Calculated properties

We ran r²SCAN+rVV10 on oxygen-site selenium (Se_O) (site 1 of 2) in PbZrCa2O6 (No. 146) (1 out of 24) and found that its substitution energy E_sub is 4.61 eV.
We ran sX-LDA on a sheet of In3Ga3STe5 (remark: doubtful) and found that its electron affinity χ is 4.17 eV.
We ran DFT-r2SCAN on magnesium-site phosphorus (P_Mg) in Cu2MgO3 (No. 59) (dopant: P, 12.5%) and found that its DOS near EF (about ±0.4 eV) is 0.428 states/eV per atom.
When TaNbCl6Br2 (C2) is calculated with DFT (LDA), the conduction-band effective mass is 1.29 m₀.
When the neutral hydrogen interstitial (H_i) in Cr2SrAs2 (No. 139) (25 atoms per supercell) is calculated with DFT-r2SCAN (remark: not the ground state), the largest displacement of a host atom is 0.267 Å.
We ran HISS on the (110) face of SnZrO4 (No. 15) (slab thickness = 9.2 Å) and found that its electron affinity χ is 2.39 eV.
We ran r²SCAN+D3(BJ) on In5Ga3Se5S3 (P3m1) and found that its calculated widest band gap in the vicinity of the Fermi level is 0.972 eV and its calculated energy gap between occupied and unoccupied states is 0.972 eV.
We ran DFT-r2SCAN on the (10-10) face of ZnHf2C (No. 194) (slab thickness = 8.4 Å) and found that its E_vac − EF is 3.78 eV.
We ran DFT-r2SCAN on the (001) surface of CaMgS2 (Cmcm) (13.7 Å film) and found that its electron affinity χ is 1.66 eV.
When the neutral argon interstitial (Ar_i) in TlAlMo2O8 (thallium aluminum molybdate) (No. 164) (36 atoms per supercell) is calculated with DFT-r2SCAN, the largest displacement of a host atom is 0.108 Å.
We ran r²SCAN+SOC on Pd2LaBaP2 (No. 164) (remark: doubtful: it includes the strain energy of another functional's geometry) and found that its E_f is -1.29 eV atom⁻¹.
When a neutral bismuth self-interstitial (Bi_i) in Sc5SbBi4 (No. 71) (30 atoms per supercell) is calculated with r²SCAN+SOC, the DOS near EF (about ±0.4 eV) is 0.279 states/eV per atom.